{"formula": "solid Al2(CH2SiMe3)4(dmae)2 (CH2SiMe3 has SMILES C[Si](C)(C)[CH2-])", "case": "molecular solid, C2/c, 2 f.u. per primitive cell, assumed isostructural with the indium analogue", "xc": "rev-vdW-DF2", "average Al-O bond distance [Å]": 1.911, "average Al-C bond distance [Å]": 2.003, "average Al-N bond distance [Å]": 2.372, "shortest intermolecular d(H···H) [Å]": 2.15, "shortest intermolecular d(C···H) [Å]": 2.80, "shortest intermolecular d(C···C) [Å]": 3.70}